Calculated properties

Ge-backed O dangling bond (one Ge neighbour) near the GeO2/Ge(110) interface, d = 1.6 Å into a-GeO2 from interface 1, EF − EV(Ge) = 0, H2-molecule chemical potential; HSE06 (remark: one site in one model; a nearby site is lower; a lower state of another sort isn't counted; not checked against measurements); E_f from the H-passivated site, q = -1: 2.05 eV